First-principles data

crystal & symmetry & method & result \\
\hline
rhombohedral BaSnGeSbAs & R3m & HSE & E$_{f}$ -0.46 eV per atom \\
cubic Sr$_{2}$TiGeO$_{6}$ & Fm$\bar{3}$m & PBE0 & ε$_{∞}$ 4.37; frequency of the lowest-lying optic mode at the zone centre 84 cm^-1; highest Γ-point phonon frequency including LO–TO splitting 845 cm^-1 \\
orthorhombic ordered Rb$_{0.5}$K$_{0.5}$Te & Pbam & HSE & calculated VBM–CBM gap 0.79 eV \\
GdTaRu2 & Fm-3m & r²SCAN & E$_{f}$ -0.27 eV per atom \\